First-principles data

| Crystal | Space group | System | Theory | Remark | Result |
|---|---|---|---|---|---|
| BaPt2GeBi | P21/m | (100) surface, 19.1 Å film | DFT (r2SCAN) | - | density of states within about 0.2 eV of the Fermi level 0.446 states/eV per atom |
| intermetallic Nb$_{5}$Mo$_{4}$Al | P4/mmm, #123 | (110) facet, 6.9 Å thick | DFT (r2SCAN) | - | density of states within about 0.2 eV of the Fermi level 0.957 states/eV per atom |
| magnesium iridium germanide (MgIrGe) | P4/nmm, #129 | copper-for-iridium substitution, on 1 of 8 sublattice sites | optPBE-vdW | doubtful: it includes the strain energy of another functional's geometry | substitution energy 1.16 eV |
| intermetallic ScAgZnAl | F$\bar{4}$3m, #216 | - | hybrid DFT (HSE06) | - | density of states within about 0.4 eV of the Fermi level 0.259 states/eV per atom |